* cubic PdSi₂ (Pa-3): r²SCAN average volume per atom 17 A^3/atom
* CdZnS2 (P-4m2), (112) surface, sites: 1: RPA, on RPBE's structures CO adsorption energy E_ads calculated within the random-phase approximation (RPA) -0.23 eV
* (011)-oriented triclinic Al₇GaLa₇PbO₂₄ surface (P1): r²SCAN specific surface energy 1.6 J/m^2
* Ca3GeSe2S2 (Cm): r2SCAN+rVV10 modulus of elasticity in shear 31 GPa, modulus of elasticity in tension 77 GPa
* Ru2GaAlGe (I4mm): r2SCAN-L mass density 8.83 g cm⁻³, electronic DOS g(E_F) 0.14 per eV per atom
* trigonal WMnHgO₆ (P312): r2SCAN+U net magnetization 0.3 μB per atom
* Zr3C2 (P-3m1): r2SCAN+rVV10 bulk modulus K 150 GPa
* cubic BAs (F-43m), Ge on As's site: a hydrogen-like model (on r2SCAN's band mass) (remark: a hydrogen-like estimate) energy separation between the deepest defect level and the nearest band edge 0.07 eV, Ge acceptor binding energy measured from the VBM 0.07 eV
* cubic Bi₃La₂Sr₂ (I2₁3): r2SCAN+rVV10 average energy of a set of vacancies 1.26 eV
* tetragonal Zn₄CuBa₄Cs₂Ge₅Si₂₄ (I-4): r²SCAN modulus of elasticity in shear 52 GPa, modulus of elasticity in tension 125 GPa
* trigonal SnHg₆As₂S₂F₆ (P3m1), fluorine-site vacancy: the study of a defect in HSE06 (with r2SCAN+rVV10's lattice and size correction) HSE06 donor charge transition level below the conduction band minimum 1.36 eV, acceptor transition level of the defect above the valence band maximum (HSE06) 1.52 eV, ionisation energy of the defect's deepest level with respect to the nearer band edge (HSE06) 1.30 eV
* rock-salt TiN (Fm-3m): PBEsol modulus of elasticity in shear 203 GPa, modulus of elasticity in tension 497 GPa; vs experiment: shear modulus = 192 GPa (cubic), Young's modulus = 340 GPa
* hexagonal Ti₃Zn₂O₈ (P6₃mc): r2SCAN+rVV10 E_form -2.8 eV/atom
* triclinic K₁₅N₁₆O₁₆ClF₃₂ (P1): r2SCANh mass density 2.24 g cm⁻³, formation energy with respect to competing phases 14 meV/atom
* Mg3Co2F12 (P-421m): r²SCAN maximum local magnetic moment 3.04 μB, magnetization 0.00 T, E(lowest non-FM order) − E(FM) -46 meV per magnetic atom
* monoclinic MoZr₂₂CaO₂₄N₁₆ (Pm): r2SCANh average volume per atom 14 A^3/atom